First-principles data

According to r²SCAN+rVV10 + harmonic transition-state theory on rescaled rev-vdW-DF2 geometries and vibrations, inward diffusion of P at the Mo(111) surface (1.9 P atoms/nm², from its most stable site on the surface to that 2.15 to 4.3 Å deep) (remark: not checked against measurements; run without spin, though it may be magnetic; the saddle leads to a state with a displaced host atom) has a log₁₀(k/s⁻¹) at 200 °C of -53.9, a log₁₀(k/s⁻¹) at 300 °C of -42.5 and a log₁₀(k/s⁻¹) at 400 °C of -34.4.